Computed values

trigonal Pb2HgSeTe2 (#156) by GGA-PBEsol (remark: doubtful) -> mean electron mass 0.09 electron masses
orthorhombic NaLaRu2O6 (#38), under biaxial strain of +3% in the (001) plane by MACE-MPA-0 (machine-learned potential) -> volume 12 Å³ per atom
orthorhombic CsScHf2O6 (#38) by MACE-MPA-0+D3(BJ) (machine-learned potential) (remark: without LO-TO splitting) -> top optical phonon 768 cm⁻¹
Ag2CuSn (P3m1), at 2.5 GPa by r2SCAN+rVV10 -> density of states within about 0.2 eV of the Fermi level 0.331 states/eV per atom
InGaAl2O6 (Cm), +2.25% shear strain between [001] and [010] by r²SCAN -> mean electron mass 0.32 electron masses
tetragonal CoNiSi4 (#123), under biaxial strain of -1.5% in the (001) plane by GGA-PBEsol (remark: without LO-TO splitting) -> top optical phonon 420 cm⁻¹
trigonal ordered Sn0.5Si0.5O2 (#164) by r²SCAN -> calculated band gap 2.2 eV
trigonal Li2MnF6 (#163), AFM stacking of FM (0001) layers by GGA-PBE -> density 3.111 g/cm³, mean distance to the nearest neighbour 1.890 Å
orthorhombic Sn4Ge2HfSiO16 (#69), under +2.4% shear between [001] and [010] by r²SCAN -> hole mass (harmonic mean over directions) 1.907 m_e, energy relative to the unstrained cell 1.067 meV/atom, shear stress 1.307 GPa
SnCdSe2, two-dimensional (2D) nanosheet, uniaxial ε = +3% along the shortest lattice translation by GGA-PBE (remark: doubtful) -> electron affinity 4.3 eV
K3LiO2 (Pn-3m) by r2SCAN+rVV10 -> calculated smallest direct gap 1.960 eV
tetragonal BaCo4In2Ge4 (#121) by GGA-PBE -> lattice constant a 6.802 Å, lattice constant c 8.390 Å
wurtzite CdS (#186) by HSE06@PBE -> calculated band gap 2.0 eV [observed: band gap 2.42 eV (hexagonal)]
SnWO5 (I4mm), at 3 GPa by CHGNet 0.3.0 (machine-learned potential) -> volume 18 Å³ per atom
rhombohedral BaSnO2 (#160) by r²SCAN (remark: doubtful: it includes the strain energy of another functional's geometry) -> energy of formation -2.0 eV per atom
L12 Ni3Pt by LAK (remark: doubtful) -> volume 13 Å³ per atom